DFT results

CuZn15 (space group P-6m2) by DFT-r2SCAN -> C11 147 GPa, C12 63.0 GPa, C13 97.8 GPa, C33 88.7 GPa, C44 58.4 GPa
ordered Ba1.5Sr0.5Pt (space group C2/m) by r2SCAN+rVV10 -> average atomic basin volume of barium from Bader analysis 42.4 Å^3, average atomic basin volume of strontium from Bader analysis 39.6 Å^3, average atomic basin volume of platinum from Bader analysis 44.8 Å^3
V3MnPd12 (space group P4/mmm) by DFT-r2SCAN -> average atomic basin volume of vanadium from Bader analysis 10.1 Å^3, average atomic basin volume of manganese from Bader analysis 11.1 Å^3, average atomic basin volume of palladium from Bader analysis 16.1 Å^3
C28H24N4O14S6 (space group P-1) by r2SCAN+rVV10 -> E_form -0.19 eV/atom
CaYCuS3 (space group P21/m) by DFT-r2SCAN -> ΔE(VB1–VB2) 0.24 eV
CsLiLa2S4 (space group Cmcm) by r2SCAN+rVV10 shifted to the HSE06 gap -> energy at which direct absorption first reaches 1 per micrometre 3.35 eV, calculated offset of the absorption onset above the band gap 0.51 eV, energy at which direct absorption first reaches 10 per micrometre 3.65 eV, coefficient of direct absorption for 589 nm light 0.00 per μm, maximum theoretical PV efficiency for a 0.5-micrometer-thick absorber (direct absorption only) 2.0 %
TiPd6Ag (space group P4/mmm) by DFT-r2SCAN -> unscreened plasma frequency 4.30 eV, root-mean-square Fermi velocity 3.81 ×10⁵ m/s, interconnect figure of merit ρλ 11.8 ×10⁻¹⁶ Ω m², smallest principal plasma frequency 4.01 eV, ħω_p (max) 4.44 eV, ρλ product along the best axis 11.8 ×10⁻¹⁶ Ω m²
TaV3Ru4 (space group R-3m) by DFT-r2SCAN -> real part ε_1 of the complex permittivity for 633 nm light 9.8, imaginary dielectric function ε_2(633 nm) 33
Ca2Ag3GaAl4 (space group P-4m2) by DFT-r2SCAN -> average atomic basin volume of calcium from Bader analysis 14.8 Å^3, average atomic basin volume of silver from Bader analysis 30.8 Å^3, average atomic basin volume of gallium from Bader analysis 25.4 Å^3, average atomic basin volume of aluminum from Bader analysis 14.3 Å^3
Ba4AgP (space group P4/mmm) by DFT-r2SCAN -> imaginary dielectric function ε_2 (interband only) at 0.5 eV 34, imaginary dielectric function ε_2 (interband only) at 0.75 eV 30, imaginary dielectric function ε_2 (interband only) at 1 eV 11, imaginary dielectric function ε_2 (interband only) at 1.25 eV 4.7, imaginary dielectric function ε_2 (interband only) at 1.5 eV 3.2, imaginary dielectric function ε_2 (interband only) at 2 eV 3.8
PdSn3 (space group Cmcm) by DFT-r2SCAN -> density of states at the Fermi level 0.43 per eV per atom
BaCa2Pt (space group Cmcm) by DFT-r2SCAN -> calculated SOC-corrected band gap 0.00 eV
KFeCr2O8 (space group P-3) by r2SCAN+U -> in-plane (ab) electron effective mass 2.1 m0, electron effective mass m_e* along the c direction 47 m0
KBeP3O9 (space group P212121) by DFT-r2SCAN -> calculated min. direct gap 6.43 eV
Rb3Ta2AsS11 (space group Cc) by r2SCAN+SOC -> valence-band spin splitting Δ_v 0.00 meV, conduction-band spin splitting 18 meV
La2Ni2Ge (space group C2/c) by DFT-r2SCAN -> ⟨ε_2^inter⟩ (800–2500 nm) 40